First-principles data

- Y2MgNi [P4/mmm]: DFT-r2SCAN G-modulus 26.6 GPa, Young modulus 68.9 GPa, Poisson's ratio 0.29, density 4.61 g/cm³, hydrostatic bulk modulus 53.4 GPa, Ranganathan–Ostoja-Starzewski anisotropy index 1.1
- Sn2Mg5Ba [Immm, orthorhombic]: DFT-r2SCAN compression modulus 40 GPa
- WMo2 [P-3m1]: DFT-r2SCAN DOS at the Fermi level 0.49 per eV per atom
- Cu2BiTlCl6 [R-3, rhombohedral]: DFT-HSE06 theoretical E_g 3.3 eV